Simulation summary

According to Boltzmann equation in r2SCAN+rVV10, Cs3Rb6Tl3Re12Te29Se (space group R3) has a share of the lattice thermal conductivity that is tunnelling between modes in r2SCAN with dispersion forces at 300 K of 64 %, a ratio of the best direction's lattice thermal conductivity to the worst's at 300 K by the Boltzmann equation in r2SCAN of 1.04, a lattice thermal conductivity in its worst direction at 300 K by the Boltzmann equation in r2SCAN of 0.17 W/(m K), a mean width of the phonons, as a share of their frequency, in r2SCAN with dispersion forces at 300 K of 5.3 % and a mean lattice thermal conductivity at 300 K by the Boltzmann equation in r2SCAN of 0.18 W/(m K).
According to Boltzmann equation in r2SCAN+rVV10, InSiAs (space group Imm2) has a share of the lattice thermal conductivity that is tunnelling between modes in r2SCAN with dispersion forces at 300 K of 0.00 %, a ratio of the best direction's lattice thermal conductivity to the worst's at 300 K by the Boltzmann equation in r2SCAN of 1.55, a lattice thermal conductivity in its worst direction at 300 K by the Boltzmann equation in r2SCAN of 14.40 W/(m K), a mean width of the phonons, as a share of their frequency, in r2SCAN with dispersion forces at 300 K of 0.6 % and a mean lattice thermal conductivity at 300 K by the Boltzmann equation in r2SCAN of 17.94 W/(m K).
At the Boltzmann equation in r2SCAN+rVV10 level, Cs$_{3}$AsTe$_{3}$ (space group R3m) shows a share of the lattice thermal conductivity that is tunnelling between modes in r2SCAN with dispersion forces at 300 K of 13 %, a ratio of the best direction's lattice thermal conductivity to the worst's at 300 K by the Boltzmann equation in r2SCAN of 2.69, a lattice thermal conductivity in its worst direction at 300 K by the Boltzmann equation in r2SCAN of 0.30 W/(m K), a mean width of the phonons, as a share of their frequency, in r2SCAN with dispersion forces at 300 K of 4.1 % and a mean lattice thermal conductivity at 300 K by the Boltzmann equation in r2SCAN of 0.47 W/(m K).
According to Boltzmann equation in r2SCAN+rVV10, ZnSnSbP (space group Cc) has a share of the lattice thermal conductivity that is tunnelling between modes in r2SCAN with dispersion forces at 300 K of 0.00 %, a ratio of the best direction's lattice thermal conductivity to the worst's at 300 K by the Boltzmann equation in r2SCAN of 1.04, a lattice thermal conductivity in its worst direction at 300 K by the Boltzmann equation in r2SCAN of 13.20 W/(m K), a mean width of the phonons, as a share of their frequency, in r2SCAN with dispersion forces at 300 K of 0.5 % and a mean lattice thermal conductivity at 300 K by the Boltzmann equation in r2SCAN of 13.42 W/(m K).
According to Boltzmann equation in r2SCAN+rVV10, Cs2Cd3Te4 (space group P42/mcm) has a share of the lattice thermal conductivity that is tunnelling between modes in r2SCAN with dispersion forces at 300 K of 14 %, a ratio of the best direction's lattice thermal conductivity to the worst's at 300 K by the Boltzmann equation in r2SCAN of 1.39, a lattice thermal conductivity in its worst direction at 300 K by the Boltzmann equation in r2SCAN of 0.54 W/(m K), a mean width of the phonons, as a share of their frequency, in r2SCAN with dispersion forces at 300 K of 3.7 % and a mean lattice thermal conductivity at 300 K by the Boltzmann equation in r2SCAN of 0.68 W/(m K).
According to Boltzmann equation in r2SCAN+rVV10, Ca$_{2}$CdBi$_{2}$ (space group Cmc2$_{1}$) has a share of the lattice thermal conductivity that is tunnelling between modes in r2SCAN with dispersion forces at 300 K of 20 %, a ratio of the best direction's lattice thermal conductivity to the worst's at 300 K by the Boltzmann equation in r2SCAN of 1.44, a lattice thermal conductivity in its worst direction at 300 K by the Boltzmann equation in r2SCAN of 0.49 W/(m K), a mean width of the phonons, as a share of their frequency, in r2SCAN with dispersion forces at 300 K of 6.1 % and a mean lattice thermal conductivity at 300 K by the Boltzmann equation in r2SCAN of 0.57 W/(m K).
According to Boltzmann equation in r2SCAN+rVV10, Cs$_{2}$NiSe$_{16}$ (space group P4$_{2}$/nbc) has a share of the lattice thermal conductivity that is tunnelling between modes in r2SCAN with dispersion forces at 300 K of 66 %, a ratio of the best direction's lattice thermal conductivity to the worst's at 300 K by the Boltzmann equation in r2SCAN of 1.64, a lattice thermal conductivity in its worst direction at 300 K by the Boltzmann equation in r2SCAN of 0.18 W/(m K), a mean width of the phonons, as a share of their frequency, in r2SCAN with dispersion forces at 300 K of 6.8 % and a mean lattice thermal conductivity at 300 K by the Boltzmann equation in r2SCAN of 0.26 W/(m K).